Crystal	Symmetry	Case	Functional	Calculated VBM–CBM gap [eV]
WCl6	R-3, no. 148	at p = 4.5 GPa	DD-RSH-CAM	2.65